compound & system & method & remark & shift in adsorption energy vs. the clean surface (positive if weaker) [eV] \\
\hline
MoCp2Cl2 adsorbed on Mo(110) precovered with 14.3 Zn per nm² & 1.75 nm² cell & rev-vdW-DF2 & this method missed its lab check on clean surfaces; an adsorbed state may be short-lived; it may split as it lands; the clean surface was searched harder than the layer; it binds differently on the clean surface & 2.06 \\
HCOOH adsorbed on Ru(0001) precovered with 3.1 Me-amd per nm² & 1.59 nm² cell, Me-amd: N,N'-dimethylacetamidinate & optB88-vdW//rev-vdW-DF2 & the same calculation in rev-vdW-DF2 missed its lab check on clean surfaces; the clean surface's cell may differ in width; it binds differently on the clean surface & 0.29 \\
Rh(CH2CHCHCH2)Cp adsorbed on Rh(211) precovered with 7.9 NH per nm² & 1.78 nm² cell & r2SCAN+rVV10//rev-vdW-DF2 & the same calculation in rev-vdW-DF2 missed its lab check on clean surfaces; the slab's lower magnetic state isn't used; it binds differently on the clean surface & 3.19 \\
TaCl5 on Si-terminated TaSi2(10-12) with a preadsorbed N(CH3)2 density of 3.9 × 10¹⁴ cm⁻² & supercell area of 1.53 nm² & optB88-vdW//rev-vdW-DF2 & the same calculation in rev-vdW-DF2 missed its lab check on clean surfaces; it binds differently on the clean surface & 0.77 \\